{"formula": "TaVSn intermetallic", "sg": "Cmcm, orthorhombic", "xc": "r²SCAN", "calculated energy band gap [eV]": 0.00}
{"formula": "CdNiIO₆", "sg": "P3̄1c, trigonal", "xc": "HSE06", "calculated energy band gap [eV]": 2.34}
{"formula": "IrInSn₃ intermetallic", "sg": "Pmma, orthorhombic", "xc": "r²SCAN", "calculated energy band gap [eV]": 0.00}
{"formula": "scandium tin fluoride (ScSnF₅)", "sg": "Immm, orthorhombic", "xc": "HSE06", "calculated energy band gap [eV]": 4.24}
{"formula": "rubidium scandium fluoride (Rb₃ScF₆)", "sg": "Fm3̄m, cubic", "xc": "r²SCAN", "calculated energy band gap [eV]": 7.07}
{"formula": "YNi₉Cu₂ intermetallic", "sg": "P4/mbm, tetragonal", "xc": "r²SCAN", "calculated energy band gap [eV]": 0.00}
{"formula": "titanium nickel boride (TiNi₂B₄)", "sg": "Immm, orthorhombic", "xc": "r²SCAN", "calculated energy band gap [eV]": 0.00}
{"formula": "copper palladium chloride (CuPdCl₄)", "sg": "C2/m, monoclinic", "xc": "r²SCAN+U+rVV10", "calculated energy band gap [eV]": 0.78}
{"formula": "Ir(SH)S", "sg": "R3m, rhombohedral", "xc": "HSE06", "calculated energy band gap [eV]": 2.47}
{"formula": "Li2BiNpSe4", "sg": "P2/m", "xc": "HSE06", "calculated energy band gap [eV]": 1.42}
{"formula": "SrPtIn₃ intermetallic", "sg": "Pnma, orthorhombic", "xc": "r²SCAN", "calculated energy band gap [eV]": 0.00}
{"formula": "Mg3CdS4", "sg": "P-43m", "xc": "GW (G0W0@r²SCAN)", "calculated energy band gap [eV]": 4.55}